Relaxed structures from a DFT study of Au on Si's site next to interstitial H in Si (Fd-3m)

They can include metastable forms and reference structures, such as a clean host or a free molecule. Learned potentials proposed many of the starting structures, and made any amorphous part.

A periodic cell (AuHSi255, net moment 2 μB), relaxed in r2SCAN:
257
Lattice="-10.8885 10.8885 10.8885 10.8885 -10.8885 10.8885 10.8885 10.8885 -10.8885" pbc="T T T"
Si 9.527 9.528 -9.525
Si 10.891 8.169 -8.166
Si 8.166 10.889 -8.166
Si 9.531 6.81 -6.805
Si 6.804 9.528 -6.806
Si 5.443 5.448 -5.444
Si 8.166 8.168 -5.445
Si 13.61 8.163 -5.446
Si 8.163 13.61 -5.445
Si 4.083 4.096 -4.075
Si 6.806 6.808 -4.082
Si 12.248 6.802 -4.085
Si 4.085 9.527 -4.08
Si 9.528 9.528 -4.085
Si 6.801 12.247 -4.087
Si 4.082 14.963 -4.078
Si 5.44 2.723 -2.722
Si 8.166 5.445 -2.722
Si 13.609 5.436 -2.731
Si 2.721 5.454 -2.714
Si 5.449 8.168 -2.718
Si 10.89 8.168 -2.725
Si 2.723 10.886 -2.718
Si 8.162 10.889 -2.729
Si 5.445 13.605 -2.72
Si 2.728 16.277 -2.667
Si 4.083 1.363 -1.357
Si 9.526 1.361 -1.362
Si 1.361 4.087 -1.358
Si 6.805 4.084 -1.361
Si 12.249 4.08 -1.365
Si 4.086 6.811 -1.355
Si 9.532 6.807 -1.361
Si 14.972 6.797 -1.374
Si 1.359 9.527 -1.358
Si 6.814 9.527 -1.356
Si 4.085 12.245 -1.356
Si 4.082 17.689 -1.353
Si 1.359 20.413 -1.353
Si 1.357 14.936 -1.325
Si -0.001 0.002 0.003
Si 5.444 0.001 0.002
Si 16.331 0.001 0
Si 2.722 2.725 0.002
Si 8.166 2.723 -0.001
Si 13.61 2.72 -0.003
Si -0.003 5.447 0.002
Si 5.448 5.448 0.002
Si 10.892 5.444 -0.003
Si 16.328 5.444 -0.001
Si 2.722 8.169 0.004
Si 8.183 8.172 0.008
Si -0.004 10.885 0.003
Si 5.45 10.887 0.003
Si 2.724 13.587 0.024
Si -0.001 16.327 0.008
Si 2.722 19.052 0.005
Si 4.081 -1.359 1.362
Si 9.526 -1.361 1.36
Si 14.97 -1.361 1.359
Si 1.36 1.364 1.362
Si 6.806 1.362 1.362
Si 12.249 1.359 1.358
Si 17.694 1.36 1.36
Si -1.363 4.084 1.361
Si 4.085 4.087 1.362
Si 9.53 4.083 1.36
Si 14.971 4.079 1.359
Si 1.359 6.807 1.362
Si 6.814 6.809 1.362
Si 12.267 6.798 1.354
Si 4.087 9.528 1.363
Si 9.553 9.542 1.363
Si 1.357 12.235 1.375
Si 6.813 12.249 1.361
Si -1.364 14.97 1.365
Si 4.085 14.967 1.366
Si 1.361 17.691 1.365
Si 5.441 -2.72 2.723
Si 10.888 -2.721 2.72
Si 16.33 -2.72 2.724
Si 2.721 0.002 2.723
Si 8.166 -0.001 2.721
Si 13.609 -0.001 2.72
Si -0.001 2.724 2.723
Si 5.443 2.722 2.721
Si 10.888 2.719 2.721
Si 16.332 2.72 2.721
Si 2.722 5.447 2.722
Si 8.166 5.437 2.723
Si 13.611 5.434 2.726
Si 10.894 8.142 2.712
Si -0.005 8.167 2.722
Si 5.45 8.167 2.722
Si 2.723 10.882 2.729
Si 8.177 10.888 2.723
Si -0.004 13.607 2.726
Si 5.45 13.608 2.724
Si -2.718 16.341 2.723
Si 2.723 16.329 2.724
Si 9.528 -4.081 4.082
Si 14.969 -4.08 4.084
Si 1.362 -1.36 4.084
Si 6.804 -1.361 4.082
Si 12.251 -1.362 4.082
Si -1.362 1.362 4.083
Si 4.082 1.363 4.083
Si 9.527 1.358 4.082
Si 14.97 1.359 4.081
Si 1.359 4.088 4.081
Si 6.804 4.08 4.084
Si 12.247 4.075 4.086
Si 17.69 4.081 4.084
Si -1.369 6.809 4.081
Si 4.085 6.809 4.08
Si 9.527 6.793 4.089
Si 14.954 6.802 4.096
Si 1.358 9.527 4.083
Si 6.812 9.528 4.082
Si -1.368 12.248 4.084
Si 4.087 12.247 4.082
Si -4.078 14.984 4.083
Si 1.359 14.968 4.084
Si 4.085 17.69 4.083
Si 12.186 9.37 4.241
Si 10.89 -5.442 5.443
Si 8.166 -2.721 5.443
Si 13.61 -2.721 5.448
Si 0 0.001 5.443
Si 5.441 -0.002 5.442
Si 10.891 -0.001 5.442
Si 16.329 -0.001 5.442
Si 2.721 2.726 5.441
Si 8.162 2.714 5.443
Si 13.61 2.717 5.447
Si -0.004 5.45 5.44
Si 5.446 5.448 5.44
Si 16.328 5.442 5.446
Si -2.735 8.171 5.439
Si 2.723 8.172 5.438
Si 8.172 8.167 5.444
Si -0.005 10.888 5.443
Si 5.45 10.889 5.443
Si -2.734 13.606 5.443
Si 2.722 13.606 5.441
Si -0.003 16.329 5.443
Si 10.881 5.423 5.455
Si 13.574 8.045 5.565
Si 9.532 -6.805 6.803
Si 6.806 -4.084 6.803
Si 12.247 -4.081 6.808
Si 4.08 -1.362 6.802
Si 9.531 -1.362 6.801
Si 1.36 1.365 6.801
Si 6.802 1.357 6.802
Si 12.25 1.357 6.808
Si -1.365 4.087 6.799
Si 4.083 4.09 6.799
Si 9.518 4.069 6.811
Si -4.088 6.806 6.804
Si 1.358 6.817 6.793
Si 6.808 6.806 6.805
Si -1.369 9.529 6.801
Si 4.085 9.53 6.802
Si 9.527 9.522 6.817
Si -4.093 12.243 6.808
Si 1.359 12.248 6.803
Si 6.814 12.248 6.802
Si -1.367 14.968 6.804
Si 4.086 14.965 6.799
Si 12.223 6.712 6.898
Si 2.722 5.464 8.146
Si 10.892 -8.163 8.167
Si 8.166 -5.445 8.166
Si 5.443 -2.722 8.162
Si 10.885 -2.721 8.169
Si 2.722 0.003 8.16
Si 8.171 -0.001 8.158
Si -0.002 2.729 8.158
Si 5.444 2.727 8.158
Si 10.888 2.714 8.172
Si -2.725 5.446 8.165
Si 8.165 5.443 8.168
Si -5.449 8.164 8.168
Si -0.004 8.17 8.16
Si 5.446 8.17 8.163
Si 10.881 8.156 8.187
Si -8.166 10.884 8.176
Si -2.726 10.887 8.168
Si 2.722 10.889 8.163
Si 8.166 10.888 8.173
Si -0.003 13.608 8.164
Si 5.448 13.608 8.163
Si 9.53 -9.526 9.527
Si 6.805 -6.805 9.527
Si 9.522 -4.082 9.531
Si 1.359 -1.353 9.523
Si 6.81 -1.361 9.515
Si -1.369 1.367 9.512
Si 4.08 1.373 9.515
Si 9.524 1.357 9.529
Si -4.085 4.084 9.527
Si 1.358 4.113 9.497
Si 6.802 4.084 9.527
Si -1.365 6.811 9.523
Si 4.083 6.812 9.521
Si 9.518 6.8 9.542
Si -4.087 9.527 9.529
Si 1.359 9.529 9.523
Si 6.804 9.527 9.531
Si 4.085 12.248 9.524
Si 2.718 2.764 10.846
Si 8.166 -8.166 10.888
Si 2.725 -2.72 10.872
Si 8.155 -2.722 10.893
Si 0.005 0.025 10.874
Si 5.449 0.013 10.866
Si -2.721 2.726 10.885
Si 8.165 2.723 10.888
Si -5.443 5.442 10.893
Si -0.002 5.452 10.881
Si 5.444 5.453 10.883
Si -2.725 8.167 10.888
Si 2.721 8.169 10.884
Si 8.162 8.168 10.896
Si -0.002 10.888 10.886
Si 4.111 -1.365 12.191
Si 1.368 1.423 12.187
Si 6.802 1.364 12.246
Si -1.369 4.098 12.243
Si 4.08 4.096 12.237
Si 1.36 6.809 12.245
Si 6.795 -4.086 12.256
Si 9.52 -1.362 12.251
Si -4.087 6.809 12.251
Si 6.802 6.808 12.253
Si 8.162 -5.446 13.612
Si 5.419 -2.713 13.605
Au 2.616 0.009 13.602
Si 8.157 0.001 13.61
Si 0.004 2.737 13.586
Si 5.45 2.745 13.598
Si -2.726 5.451 13.61
Si 2.722 5.45 13.607
H 2.937 -1.18 14.789
Si 6.787 -1.357 14.967
Si -1.336 1.359 14.957
Si 4.111 1.42 14.976
Si -4.074 4.078 14.972
Si 1.359 4.088 14.964
Si 5.419 0.005 16.323
Si -2.706 2.715 16.327
Si 2.725 2.738 16.331
Si -5.44 5.439 16.331
Si 0.005 0.01 16.357
Si 4.065 -1.374 17.697
Si 1.379 1.368 17.701

A periodic cell (AuHSi255), relaxed in r2SCAN:
257
Lattice="-10.8885 10.8885 10.8885 10.8885 -10.8885 10.8885 10.8885 10.8885 -10.8885" pbc="T T T"
Si 9.531 6.81 -6.808
Si 12.246 9.525 -6.81
Si 8.163 8.166 -5.45
Si 13.611 8.163 -5.453
Si 10.884 10.89 -5.453
Si 5.449 5.447 -5.437
Si 9.531 4.086 -4.081
Si 6.807 6.809 -4.081
Si 12.249 6.8 -4.095
Si 4.084 9.526 -4.082
Si 9.522 9.528 -4.095
Si 6.8 12.252 -4.09
Si 4.092 4.107 -4.049
Si 5.452 2.73 -2.705
Si 10.889 2.724 -2.718
Si 16.335 2.725 -2.725
Si 8.167 5.445 -2.72
Si 13.606 5.437 -2.735
Si 2.722 5.46 -2.702
Si 5.445 8.168 -2.718
Si 10.88 8.159 -2.743
Si 2.722 10.888 -2.723
Si 8.159 10.884 -2.734
Si 5.447 13.613 -2.725
Si 2.72 16.317 -2.704
Si 4.084 1.362 -1.357
Si 14.972 1.362 -1.364
Si 1.357 4.085 -1.359
Si 12.249 4.086 -1.359
Si 9.528 6.807 -1.362
Si 14.962 6.798 -1.377
Si 6.808 9.527 -1.359
Si 12.24 9.519 -1.396
Si 9.52 12.24 -1.376
Si 4.084 12.251 -1.364
Si 9.538 1.361 -1.349
Si 6.81 4.088 -1.349
Si 4.082 6.817 -1.349
Si 1.359 14.96 -1.35
Si 5.445 -0.003 0.001
Si 10.897 -0.001 0.007
Si 16.324 0.001 0.006
Si 21.773 0.002 0.002
Si 2.719 2.724 0.001
Si 8.171 2.721 0.004
Si 13.612 2.724 -0.002
Si 5.443 5.449 0.004
Si 10.89 5.452 0.004
Si 2.72 8.175 0.007
Si 8.174 8.169 0.005
Si 13.595 8.169 -0.022
Si 5.446 10.891 -0.002
Si 10.892 10.873 -0.021
Si 2.723 13.603 0.006
Si -0.001 16.329 0.003
Si 2.723 19.051 0.002
Si 14.967 -1.363 1.363
Si 20.413 -1.36 1.361
Si 1.354 1.366 1.36
Si 6.806 1.358 1.361
Si 12.256 1.362 1.363
Si 17.689 1.364 1.361
Si 4.08 4.084 1.361
Si 9.529 4.082 1.363
Si 14.967 4.088 1.361
Si 1.357 6.81 1.361
Si 6.804 6.807 1.363
Si 12.235 6.819 1.38
Si 4.084 9.535 1.363
Si 9.541 9.513 1.38
Si 1.358 12.246 1.363
Si 6.809 12.246 1.361
Si -1.363 14.972 1.362
Si 4.086 14.968 1.361
Si 1.361 17.692 1.361
Si 2.715 -0.006 2.718
Si 8.169 -0.003 2.719
Si 13.612 0 2.724
Si 19.05 0.001 2.72
Si -0.014 2.734 2.719
Si 5.426 2.704 2.718
Si 10.893 2.723 2.721
Si 16.329 2.726 2.722
Si 2.719 5.448 2.719
Si 8.123 5.401 2.719
Si 13.603 5.447 2.72
Si -0.005 8.169 2.722
Si 5.445 8.172 2.721
Si 2.721 10.891 2.724
Si 8.169 10.881 2.72
Si -0.003 13.608 2.721
Si 5.448 13.608 2.722
Si -2.715 16.341 2.724
Si 2.723 16.329 2.72
Si 0 19.055 2.719
Si 10.798 8.077 2.785
Si 14.974 -4.087 4.086
Si 6.81 -1.367 4.078
Si 12.253 -1.365 4.081
Si 17.69 -1.361 4.079
Si 4.071 1.35 4.079
Si -1.367 1.365 4.078
Si 9.532 1.359 4.077
Si 14.971 1.363 4.083
Si 1.355 4.089 4.078
Si 6.777 4.055 4.081
Si 12.248 4.084 4.087
Si 9.45 6.728 4.11
Si -1.373 6.815 4.083
Si 4.081 6.811 4.077
Si 1.357 9.532 4.081
Si 6.805 9.527 4.087
Si 4.085 12.249 4.083
Si -1.365 12.252 4.086
Si -4.069 14.986 4.086
Si 1.36 14.968 4.079
Si 12.122 9.4 4.2
Si 8.17 -2.729 5.439
Si 13.612 -2.725 5.445
Si 5.445 -0.005 5.435
Si 10.895 0 5.437
Si 16.329 -0.001 5.441
Si -2.727 2.727 5.439
Si 2.717 2.724 5.435
Si 8.169 2.718 5.435
Si 13.611 2.724 5.446
Si -0.007 5.449 5.44
Si 5.44 5.448 5.435
Si -2.737 8.178 5.438
Si 2.721 8.174 5.437
Si -0.004 10.89 5.445
Si 5.445 10.89 5.446
Si 2.721 13.608 5.441
Si -0.001 16.33 5.438
Si 10.88 5.429 5.457
Si 13.609 8.133 5.485
Si 8.15 8.159 5.457
Si -5.427 10.924 5.484
Si 10.856 10.888 5.485
Si -2.72 13.616 5.452
Si 6.805 -4.085 6.801
Si 12.251 -4.089 6.805
Si 4.083 -1.364 6.793
Si 9.537 -1.364 6.793
Si 1.358 1.362 6.793
Si 6.812 1.358 6.788
Si 12.25 1.36 6.805
Si -1.364 4.083 6.802
Si 4.08 4.091 6.788
Si 9.523 4.071 6.813
Si 14.971 4.09 6.803
Si -4.087 6.811 6.803
Si 1.357 6.815 6.793
Si 6.792 6.802 6.813
Si 12.241 6.782 6.833
Si -6.805 9.538 6.805
Si -1.367 9.53 6.805
Si 4.082 9.529 6.805
Si 9.504 9.52 6.833
Si 6.812 12.25 6.803
Si -4.06 12.258 6.839
Si 1.359 12.251 6.806
Si 4.085 14.967 6.798
Si 2.722 0.001 8.149
Si 8.18 0.002 8.146
Si 5.457 2.736 8.134
Si 2.724 5.458 8.146
Si 8.166 -5.444 8.164
Si 5.439 -2.722 8.161
Si 10.888 -2.723 8.164
Si 0 2.718 8.161
Si 10.888 2.714 8.172
Si -2.723 5.445 8.164
Si 8.165 5.444 8.167
Si -5.449 8.169 8.167
Si -0.002 8.166 8.163
Si 5.436 8.166 8.172
Si 10.884 8.162 8.179
Si -8.168 10.887 8.174
Si -2.708 10.889 8.186
Si 2.721 10.889 8.166
Si 8.15 10.887 8.184
Si 9.523 -9.525 9.53
Si 6.802 -6.797 9.529
Si 9.522 -4.08 9.527
Si 6.822 -1.359 9.497
Si 12.248 -1.361 9.526
Si 4.099 1.378 9.478
Si 9.525 1.357 9.529
Si -4.075 4.08 9.529
Si 1.363 4.1 9.497
Si 6.805 4.083 9.524
Si -6.804 6.802 9.53
Si -1.359 6.8 9.527
Si 4.079 6.804 9.529
Si 9.523 6.802 9.534
Si -9.529 9.527 9.533
Si -4.082 9.524 9.53
Si 1.36 9.527 9.526
Si 6.793 9.526 9.538
Si 5.475 0.034 10.836
Si 2.756 2.753 10.836
Si 8.16 -8.161 10.889
Si 5.433 -5.431 10.89
Si 10.883 -5.44 10.889
Si 8.158 -2.711 10.887
Si 10.886 -0.003 10.889
Si -2.71 2.711 10.89
Si 8.165 2.724 10.888
Si -5.439 5.439 10.889
Si 0.011 5.436 10.887
Si 5.445 5.444 10.888
Si -2.718 8.161 10.889
Si 2.718 8.164 10.889
Si 8.162 8.166 10.892
Si 4.061 -1.285 12.115
Si 1.438 1.34 12.117
Si 9.507 -6.786 12.248
Si 6.762 -4.035 12.248
Si -1.314 4.04 12.248
Si -4.064 6.786 12.248
Si -6.801 9.521 12.249
Si -1.357 9.524 12.249
Si 9.522 -1.357 12.252
Si 6.801 1.376 12.254
Si 4.097 4.08 12.254
Si 1.365 6.8 12.252
Si 6.805 6.805 12.251
H 1.55 -1.184 13.408
Si 8.137 -5.414 13.609
Si 5.372 -2.632 13.606
Si 8.16 0.008 13.609
Si 0.09 2.651 13.606
Si 5.455 2.734 13.639
Si -2.692 5.415 13.609
Si 2.729 5.438 13.609
Si -5.433 8.154 13.608
Si 0.002 8.162 13.61
Si 5.441 8.164 13.61
Au 2.723 -0.002 13.726
Si 6.797 -6.795 14.969
Si 4.069 -4.065 14.959
Si 6.784 -1.33 14.978
Si -1.343 1.347 14.959
Si 4.117 1.397 15.019
Si -4.074 4.075 14.969
Si 1.391 4.063 14.978
Si -6.802 6.8 14.967
Si -1.352 6.794 14.971
Si 5.437 -5.428 16.325
Si -2.707 2.716 16.325
Si -5.44 5.44 16.328
Si 0.011 5.43 16.327
Si 2.757 2.741 16.373
Si 1.372 1.362 17.693
Si -1.356 4.08 17.692
Si 0.002 2.718 19.055

A periodic cell (AuHSi255, net moment 2 μB), relaxed in HSE06:
257
Lattice="-10.8781 10.8781 10.8781 10.8781 -10.8781 10.8781 10.8781 10.8781 -10.8781" pbc="T T T"
Si 9.518 9.519 -9.516
Si 10.881 8.161 -8.158
Si 8.158 10.879 -8.158
Si 9.522 6.803 -6.798
Si 6.798 9.519 -6.799
Si 5.438 5.443 -5.439
Si 8.159 8.16 -5.44
Si 13.597 8.155 -5.441
Si 8.156 13.597 -5.44
Si 5.435 16.314 -5.437
Si 4.079 4.092 -4.071
Si 6.8 6.801 -4.078
Si 12.236 6.796 -4.082
Si 4.081 9.518 -4.076
Si 9.519 9.519 -4.082
Si 6.795 12.235 -4.084
Si 4.079 14.948 -4.074
Si 5.434 2.72 -2.72
Si 2.719 5.448 -2.712
Si 8.159 5.44 -2.719
Si 13.597 5.431 -2.729
Si 5.444 8.16 -2.715
Si 10.88 8.16 -2.723
Si 2.72 10.875 -2.715
Si 8.154 10.878 -2.728
Si 5.441 13.592 -2.718
Si 2.726 16.258 -2.661
Si 4.079 1.361 -1.355
Si 9.516 1.359 -1.361
Si 1.36 4.083 -1.357
Si 6.798 4.08 -1.36
Si 12.238 4.076 -1.364
Si 4.082 6.804 -1.354
Si 9.523 6.801 -1.361
Si 14.957 6.791 -1.373
Si 1.358 9.517 -1.357
Si 6.808 9.518 -1.355
Si 4.082 12.232 -1.355
Si 9.51 12.244 -1.376
Si 4.079 17.672 -1.351
Si 1.358 20.393 -1.352
Si 1.355 14.919 -1.322
Si -0.001 0.002 0.003
Si 5.439 0.001 0.002
Si 16.316 0.001 0
Si 2.719 2.723 0.002
Si 8.159 2.72 -0.001
Si 13.597 2.717 -0.004
Si -0.003 5.442 0.002
Si 5.444 5.443 0.002
Si 10.882 5.438 -0.003
Si 16.312 5.439 -0.001
Si 2.72 8.161 0.004
Si 8.176 8.165 0.008
Si -0.004 10.874 0.003
Si 5.446 10.876 0.003
Si 2.722 13.573 0.025
Si -0.001 16.311 0.009
Si 2.719 19.034 0.005
Si 4.077 -1.357 1.361
Si 9.517 -1.36 1.358
Si 14.956 -1.359 1.358
Si 1.359 1.363 1.361
Si 6.8 1.361 1.36
Si 12.237 1.358 1.357
Si 17.678 1.359 1.359
Si -1.362 4.08 1.36
Si 4.081 4.083 1.36
Si 9.521 4.079 1.358
Si 14.957 4.075 1.358
Si 1.358 6.801 1.361
Si 6.808 6.802 1.361
Si 12.256 6.79 1.352
Si 4.083 9.519 1.362
Si 9.545 9.535 1.361
Si 1.356 12.223 1.375
Si 6.807 12.238 1.36
Si -1.363 14.955 1.364
Si 4.082 14.952 1.365
Si 1.36 17.674 1.364
Si 5.436 -2.717 2.721
Si 10.878 -2.718 2.718
Si 16.314 -2.717 2.721
Si 2.718 0.003 2.72
Si 8.158 -0.001 2.719
Si 13.596 -0.001 2.717
Si -0.002 2.722 2.72
Si 5.438 2.719 2.718
Si 10.877 2.716 2.718
Si 16.317 2.717 2.718
Si 2.72 5.442 2.719
Si 8.158 5.432 2.72
Si 13.598 5.428 2.724
Si 10.883 8.132 2.708
Si -0.005 8.16 2.719
Si 5.445 8.16 2.719
Si 2.721 10.871 2.726
Si 8.169 10.877 2.72
Si -0.004 13.594 2.723
Si 5.446 13.595 2.721
Si -2.715 16.325 2.72
Si 2.72 16.313 2.722
Si 9.519 -4.077 4.078
Si 14.955 -4.076 4.08
Si 1.361 -1.359 4.08
Si 6.798 -1.36 4.078
Si 12.239 -1.361 4.078
Si -1.361 1.361 4.079
Si 4.078 1.362 4.079
Si 9.518 1.357 4.078
Si 14.955 1.358 4.077
Si 1.358 4.084 4.077
Si 6.797 4.076 4.079
Si 12.236 4.071 4.082
Si 17.673 4.077 4.08
Si -1.368 6.803 4.077
Si 4.081 6.802 4.076
Si 9.518 6.786 4.085
Si 14.94 6.794 4.093
Si 1.356 9.518 4.079
Si 6.806 9.519 4.078
Si -1.367 12.236 4.08
Si 4.083 12.236 4.079
Si -4.074 14.97 4.079
Si 1.358 14.954 4.08
Si 12.168 9.344 4.253
Si 10.88 -5.436 5.437
Si 8.159 -2.719 5.437
Si 13.597 -2.718 5.443
Si 0 0.001 5.437
Si 5.436 -0.002 5.437
Si 10.881 -0.001 5.437
Si 16.314 -0.001 5.437
Si 2.718 2.724 5.436
Si 8.154 2.711 5.437
Si 13.597 2.714 5.441
Si -0.004 5.445 5.434
Si 5.442 5.443 5.435
Si 10.871 5.417 5.45
Si -2.732 8.163 5.434
Si 2.721 8.165 5.433
Si 8.165 8.159 5.439
Si -0.005 10.878 5.438
Si 5.445 10.879 5.438
Si -2.732 13.593 5.438
Si 2.72 13.593 5.436
Si -0.004 16.314 5.438
Si 13.565 8.028 5.569
Si 9.522 -6.798 6.797
Si 6.8 -4.08 6.796
Si 12.236 -4.077 6.802
Si 4.076 -1.361 6.795
Si 9.522 -1.361 6.794
Si 1.358 1.364 6.794
Si 6.796 1.356 6.796
Si 12.238 1.355 6.802
Si -1.363 4.083 6.793
Si 4.079 4.086 6.792
Si 9.509 4.064 6.804
Si -4.084 6.799 6.798
Si 1.357 6.812 6.786
Si 6.802 6.8 6.798
Si -1.368 9.52 6.795
Si 4.081 9.521 6.795
Si 9.518 9.513 6.811
Si -4.091 12.231 6.801
Si 1.358 12.237 6.796
Si 6.808 12.237 6.795
Si -1.366 14.954 6.797
Si 4.082 14.951 6.793
Si 12.21 6.7 6.897
Si -0.002 2.727 8.15
Si 5.44 2.725 8.149
Si 2.72 5.46 8.137
Si 10.882 -8.155 8.159
Si 8.159 -5.44 8.158
Si 5.438 -2.72 8.154
Si 10.875 -2.719 8.162
Si 2.719 0.004 8.152
Si 8.163 -0.001 8.15
Si 10.877 2.711 8.164
Si -2.722 5.44 8.157
Si 8.158 5.437 8.16
Si 10.871 8.148 8.18
Si -5.443 8.156 8.161
Si -0.004 8.163 8.153
Si 5.442 8.163 8.155
Si -8.158 10.874 8.169
Si -2.724 10.877 8.16
Si 2.72 10.879 8.155
Si 8.158 10.877 8.166
Si -0.003 13.596 8.156
Si 5.443 13.596 8.155
Si 9.521 -9.517 9.518
Si 6.798 -6.798 9.518
Si 9.512 -4.078 9.522
Si 1.357 -1.351 9.513
Si 6.804 -1.359 9.506
Si 4.076 1.373 9.504
Si 9.515 1.355 9.52
Si -4.081 4.08 9.518
Si 1.356 4.111 9.486
Si 6.796 4.08 9.517
Si -1.363 6.805 9.514
Si 4.079 6.806 9.511
Si 9.509 6.793 9.533
Si -4.083 9.518 9.52
Si 1.358 9.52 9.514
Si 6.797 9.518 9.522
Si 4.081 12.237 9.514
Si 2.718 2.765 10.832
Si 8.158 -8.158 10.877
Si 2.72 -2.718 10.861
Si 8.147 -2.719 10.883
Si 0.005 0.026 10.862
Si 5.446 0.015 10.854
Si -2.718 2.723 10.874
Si 8.158 2.721 10.876
Si -5.438 5.437 10.883
Si -0.002 5.447 10.87
Si 5.44 5.449 10.873
Si -2.722 8.159 10.878
Si 2.718 8.162 10.873
Si 8.154 8.16 10.886
Si -0.002 10.877 10.876
Si 6.787 -4.081 12.245
Si 4.11 -1.366 12.175
Si 9.511 -1.361 12.239
Si 1.366 1.429 12.168
Si 6.797 1.364 12.234
Si -1.368 4.095 12.232
Si 4.076 4.094 12.224
Si -4.083 6.803 12.24
Si 1.359 6.803 12.233
Si 6.796 6.802 12.241
Si 8.154 -5.44 13.599
Si 5.413 -2.709 13.595
Au 2.602 0.009 13.589
Si 8.15 0.001 13.597
Si 0.005 2.735 13.572
Si 5.446 2.744 13.582
Si -2.724 5.447 13.597
Si 2.719 5.446 13.594
H 2.914 -1.181 14.777
Si -1.333 1.358 14.941
Si 1.357 4.085 14.949
Si 6.782 -1.355 14.953
Si 4.11 1.422 14.963
Si -4.07 4.074 14.958
Si -6.797 6.795 14.957
Si 0.005 0.011 16.343
Si 5.413 0.002 16.307
Si -2.702 2.711 16.311
Si 2.72 2.737 16.315
Si -5.434 5.434 16.315
Si 4.061 -1.373 17.681
Si 1.378 1.367 17.685
